First-principles data

jamesonite Pb4FeSb6S14 was studied in r2SCAN+rVV10, where its spin moment of Fe equals 3.35 μB.
Within BEEF-vdW, L12 FeNi3 (space group Pm-3m) is found to have a spin moment of Fe of 3.00 μB and a spin moment of Ni of 0.71 μB. In the lab, FeNi3 (Pm-3m) shows an ordered moment of 2.97 μB (Cu3Au type, for Fe, ordered, neutron diffraction) and an ordered moment of 0.6 μB (for Ni, ordered alloy, neutron diffraction and magnetization).